Computed values

When the Be-Mn pair (Be_i–Mn_Ga) in wurtzite GaN in #186 (charge +2, Cs symmetry) is calculated with HSE06 at r2SCAN's lattice, the interatomic distance d_Be–N from the defect Be, averaged over 3 adjacent N atoms is 1.666 Å.